Crystal; System; Method; Length of the new As-In bond in the product [Å]; Length of the new H-P bond in the product [Å]
pristine (110) facet of InP; "reaction AsH3(g) → AsH2* + H* (dissociative adsorption; AsH2 goes to the In atom and H to the P atom) at two top atoms that surface each other across a trough (bare In and bare P), 1.47 nm² cell"; r2SCAN+rVV10; 2.64; 1.41